DFT results

PdSn2 (space group P4/mbm) by r2SCAN -> shear modulus 29 GPa, Young's modulus 80 GPa
NiZr4Te8 (space group P-3m1) by r2SCAN -> shear modulus 29 GPa, Young's modulus 71 GPa